Calculated properties

hexagonal BeZn$_{2}$STe$_{2}$(10$\bar{1}$0) surface [P6$_{3}$mc], 6.9 Å slab by MACE-MPA-0 (machine-learned potential) -> surface energy per unit area 0.2 J/m^2